{"compound": "MoN", "space_group": "P63/mmc", "system": "-4.5% uniaxial strain along [0001], other dimensions held", "method": "PBE", "DOS within ~0.2 eV of E_F [states/eV per atom]": 0.382, "applied uniaxial stress (σ > 0 for tension) [GPa]": -38.37}
{"compound": "LiAg2Bi", "space_group": "Fm-3m", "system": "on the lattice of LiAg2Sb", "method": "PBE", "remark": "doubtful", "DOS within ~0.2 eV of E_F [states/eV per atom]": 0.158}